Formula  Space group  System  Method  Remark  Result
S at the Rh/SiO2 coincidence phase boundary, (111) plane of Rh against the O-terminated (0001) plane of α-quartz SiO2  -  one solute atom per 0.81 nm², matched at 13:4 surface cells, rotated by 13.9°, SiO2 strained by -1.5% and -1.5%  GGA-PBEsol  the same calculation in r2SCAN missed its lab check; an idealized interface, with no sites tried inside the SiO2; the fracture surfaces are metastable; the bare oxygen-rich face may have a lower form  Rice-Wang ΔW_sep per solute, solute retained on the cleaved Rh surface (< 0 embrittling) -3.16 eV
InGaZnO4 (amorphous, low density, 5.24 g/cm³)  -  Ga atom (bonded to 4 O at 1.81 to 1.89 Å) (the 3rd highest in coupling of 3 such), defect-free, quenched sample 1  r2SCAN with semicore states  such values missed their lab check; a learned potential made the glass  ⁷¹Ga C_Q -16.2 MHz
RuAl  Pm-3m  in hydrostatic tension  r²SCAN  -  3B (3 × bulk modulus) 665 GPa
S interstitial within a freestanding 2H-MoS2 monolayer  -  -  r2SCAN+rVV10  the same atoms are lower as another defect; such values missed their lab check  E(+/2+) - E_VBM -0.22 eV; E_CBM - E(+/2+) 1.99 eV; (+2/+1) charge transition level relative to the vacuum level -6.38 eV; E(0/+) - E_VBM 0.42 eV; E_CBM - E(0/+) 1.34 eV; (+1/0) charge transition level relative to the vacuum level -5.74 eV
Mo(HF)(NH)F3* → Mo(NH)F3* + HF* on the Mo/N-terminated β-Mo2N(001) surface  -  -  RPBE//rev-vdW-DF2  -  forward barrier E_a,fwd, referenced to the adsorbed reactant 0.01 eV
the aqueous conversion of [Bi(HO2)(OH)(H2O)3]⁺ (roughly square pyramidal, singlet, ligand bound by 1 O, protonated at O) to [Bi(HO2)(OH)(H2O)4]⁺ (octahedral, singlet, ligand bound by 1 O, protonated at O)  -  balanced by liquid water; ligand, in any protonation state: peroxide  r2SCAN-D4/SMD//B3LYP-D4 with no outer waters  not checked against measurements  standard Gibbs free energy change at 25 °C 11.3 kJ mol⁻¹
monoclinic TaNi3  -  r2SCAN structure, axes a < b < c  GGA-PBEsol  -  ρ_0λ from the directionally averaged conductivity in the constant-mean-free-path approximation 19.7 ×10⁻¹⁶ Ω m²
a-Al2O3 with an OH site density of 7.2 sites/nm²  -  reaction O-H* + Mo(PhEt)2 → O-Mo(PhEt)(PhEt·H)* (Mo(PhEt)2 = bis(ethylbenzene)molybdenum) at a full inhibitor layer of (dimethylamino)trimethylsilane (bound by SiMe3(NMe2) + H* → SiC3H9* + C2H7N; 2.7 per nm²), 1.11 nm² cell, gas at 10 Pa  transition-state theory on optB88-vdW//r2SCAN+rVV10  not checked against measurements; a spectator ligand has slipped on or left its metal; crowded by its periodic images; one patch of a glass that a learned potential made; the product can fall back, so it assumes a further step that takes 1 s; the slab has a lower form; with estimated vibrations  log10(r_net / s⁻¹) per site at 150 °C, competing reactions neglected -41.4; log10(r_net / s⁻¹) per site at 250 °C, competing reactions neglected -36.6; log10(r_net / s⁻¹) per site at 350 °C, competing reactions neglected -33.3
amorphous In-Ga-Zn oxide (In:Ga:Zn = 2:1:1)  -  O atom (bonded to 2 In and 1 Zn; to 2 In and 2 Zn without the defect; 3.30 Å from the defect) at an O vacancy (charge +2; the missing O was bonded to 1 In, 1 Ga and 2 Zn; nearest metals Zn at 1.9 Å, In at 2.4 Å, Zn at 2.8 Å, Ga at 2.8 Å and Ga at 3.6 Å)  LAK on r2SCAN geometries  such values missed their lab check; a learned potential made the glass; includes a lasting rearrangement of the glass  ¹⁷O quadrupole coupling constant (C_Q) 2.88 MHz
amorphous In-Ga-Zn oxide (In:Ga:Zn = 1:4:1)  -  O atom (bonded to 2 In and 2 Ga; 3.42 Å from the defect) at an O vacancy (charge +2; the missing O was bonded to 1 In and 2 Ga; nearest metals In at 2.2 Å, Ga at 2.7 Å, Ga at 2.8 Å, In at 3.3 Å and Ga at 3.5 Å)  HSE06 on r2SCAN geometries  such values missed their lab check; a learned potential made the glass  ¹⁷O quadrupole coupling constant (C_Q) 1.60 MHz
Ti in place of one Si atom 1.9 Å below the Co/Si-terminated CoSi2(110) surface  -  -  rev-vdW-DF2  -  perpendicular height of titanium measured from the outermost atoms of the clean surface -1.82 Å; deviation of the titanium atom from the regular lattice position 0.05 Å; nearest Ti–Co separation 2.30 Å; nearest Ti–Si separation 2.68 Å; Ti Bader charge 1.25 e; largest shift in a host atom's position 0.10 Å
a-SiO2 with an OH site density of 4.1 sites/nm²  -  phenol adsorbed, 1.45 nm² cell  optB88-vdW//r2SCAN+rVV10  not checked against measurements; one patch of a glass that a learned potential made; the reference surface relaxed to a lower form; the slab has a lower form  adsorption energy for molecular (undissociated) adsorption, negative if favorable -1.32 eV
2-atom Rh nanocluster on ML h-BN  -  lowest heaped or upright form  r2SCAN+rVV10  -  shortest intracluster Rh–Rh distance 2.31 Å; min. distance to a surface nitrogen atom 2.35 Å; q_B(cluster) 0.02 e; cluster net spin magnetic moment from Hirshfeld analysis 3.8 μB; adhesion energy relative to the free cluster frozen in its supported geometry (positive = bound) 1.03 eV
Y-doped rocksalt Ga0.75Sc0.25N with 12.5% of the cation sites substituted  -  stress-free, one quasi-random Ga30Sc12Y6N48 cell  r2SCAN+rVV10  this method missed its lab check  energy relative to the wurtzite phase 349.0 meV per formula unit
gas-phase reaction iPr-dad → CH3CH(CH3)NCHCHN + CH3CHCH3  -  iPr-dad: 1,4-diisopropyl-1,4-diazabutadiene  a collision-limit estimate on ωB97M-V//PBE0-D3(BJ) with Lindemann falloff  not checked against measurements  upper-limit log10 k (k in s⁻¹) at 300 °C with 100 Pa of N2 as bath gas -7.9
bare, unpassivated NiSi(010) (space group No. 62, Pnma setting, b shortest)  -  surface Ni atom (bonded to 5 Si, and to C of the adsorbate; 0.2 Å above the adsorbate-free surface's top heavy atom) beside reacted Mo(CO)6 (split into C5MoO5 (on Ni and Si) and CO (on Ni)), coverage 0.89 per nm²  r2SCAN ΔSCF on r2SCAN+rVV10 geometries  its lab check passed, but had no case like this; the thin slab distorts; the surface is metastable, as it has a lower form; its calibration, in a metal, may not carry over; other products may be lower  Ni 2p3/2 core-level binding energy (CLBE, Fermi-level reference, aligned to one measured peak) 853.48 eV
a-InGaO (In:Ga = 1:1)  -  O atom (bonded to 1 In and 2 Ga; 3.51 Å from the defect) at an O vacancy (charge 0; the missing O was bonded to 3 In and 1 Ga; nearest metals Ga at 1.8 Å, In at 1.8 Å, In at 2.2 Å, In at 2.5 Å and Ga at 3.3 Å)  HSE06 on r2SCAN geometries  such values missed their lab check; a learned potential made the glass  ¹⁷O quadrupole coupling constant (C_Q) 5.82 MHz
gaseous RuF2(CO)  -  name: carbonyldifluororuthenium  ωB97X-D3(BJ)  -  net atomic charge of ruthenium in the Hirshfeld scheme 0.68 e; Hirshfeld partial charge on each fluorine atom -0.34 e; Hirshfeld partial charge on the carbonyl (CO) ligand 0.01 e; Hirshfeld spin population on the Ru atom 1.83; Hirshfeld spin population on each F atom 0.10; carbonyl ligand Hirshfeld spin population -0.02
Tb-doped monoclinic HfO2 (P21/c) with Tb on 12.5% of cation sites and charge-compensating vacancies on 3.12% of O sites  -  stress-free, one quasi-random Hf28Tb4O62 cell  r2SCAN+rVV10  -  mean static relative permittivity at constant strain 17.2; lowest principal low-frequency permittivity at constant strain, electronic plus ionic 14.8; intermediate principal value of the clamped static dielectric tensor 17.7; highest principal static relative permittivity at constant strain 19.1
a-In–Ga–Zn–O with cation ratio In:Ga:Zn = 3:1:1  -  O atom (bonded to 2 Ga; 3.86 Å from the defect) at an O vacancy holding two H (charge +2; as one H on metal and a hydroxyl; the missing O was bonded to 3 In and 1 Ga; nearest metals Ga at 1.7 Å, In at 2.3 Å, In at 2.6 Å, In at 2.9 Å and In at 3.3 Å)  r²SCAN  such values missed their lab check; a learned potential made the glass  ¹⁷O quadrupole coupling constant (C_Q) 4.86 MHz; η_Q 0.85
RuH(PF2)(PF3)(ads) → Ru(PF2)(PF3)(ads) + H(ads) on the Ru(0001) surface  -  -  harmonic transition-state theory on optB88-vdW//rev-vdW-DF2  the same calculation in rev-vdW-DF2 missed its lab check on barriers  log10 of the rate constant of the forward reaction in s⁻¹ at 200 °C 11.0; log10 of the rate constant of the forward reaction in s⁻¹ at 300 °C 11.4; log10 of the rate constant of the forward reaction in s⁻¹ at 400 °C 11.7; log10(k_rev/s⁻¹) at 300 °C, per site at unit coverages 10.3
tetragonal CuAl2  I4/mcm, #140  chlorine interstitial migration, in the slowest direction, within the (001) plane  RPBE + harmonic transition-state theory on rescaled r2SCAN geometries and vibrations  not checked against measurements; most of the impurity would be trapped at vacancies, so a measured diffusivity would be lower  log₁₀ D (D in m²/s) at 100 °C -27.5; log₁₀ D (D in m²/s) at 400 °C -17.9; log₁₀ D (D in m²/s) at 800 °C -13.5; effective activation energy of diffusivity, −k_B d(ln D)/d(1/T), at 400 °C 1.60 eV; log10 D_0 (D_0 in m²/s, T = 400 °C) -6.0
clean Mo(110) surface  -  surface Mo atom (bonded to 10 Mo, and to Si of the adsorbate; 0.1 Å above the adsorbate-free surface's top heavy atom; one of 2 alike) beside reacted SiH2I2 (split into Si (on Mo), 2 × H (on Mo) and 2 × I (on Mo)), coverage 0.89 per nm²  r2SCAN+rVV10  other products may be lower  minimum Mo–Mo bond length 2.71 Å; max. Mo-Mo bond distance 3.22 Å; bond length between surface Mo and adsorbate Si 2.71 Å
orthorhombic Si2CN4  Aea2, #41  gadolinium on the silicon site (Gd_{Si})  r2SCAN with HSE06 band edges + a polaron self-interaction correction  the host's gap may be too narrow; this method missed its lab check; 4f levels left out  E(−/0) - E_VBM 1.51 eV; E_CBM - E(−/0) 4.27 eV